DFT results

Formula  Symmetry  Method  Formation energy [eV per atom]
Pb3SnSeTe3  P4/mmm  PBEsol  -0.37